DFT results

We ran PBEsol on the LuCuNI(11-20) surface (space group P3m1, No. 156) (3.7 Å slab) and found that its mean distance to the nearest neighbour is 2.029 Å, its distance between the film's outermost nuclei is 3.289 Å and its shortest distance between two atoms is 1.807 Å.
We ran PBEsol on the Nb4C3(11-20) surface (space group R-3m, No. 166) (6.2 Å slab) and found that its mean distance to the nearest neighbour is 2.083 Å, its distance between the film's outermost nuclei is 4.678 Å and its shortest distance between two atoms is 2.028 Å.
When the SnGeSb2Te5(010) surface (space group Cm, No. 8) (6.1 Å slab) is calculated with PBEsol, the mean distance to the nearest neighbour is 2.777 Å, the distance between the film's outermost nuclei is 3.754 Å and the shortest distance between two atoms is 2.720 Å.
When the (100) surface of HfZrO4 (space group Cmmm) (10.3 Å film) is calculated with PBE, the mean distance to the nearest neighbour is 2.035 Å, the distance between the film's outermost nuclei is 9.496 Å and the shortest distance between two atoms is 1.979 Å.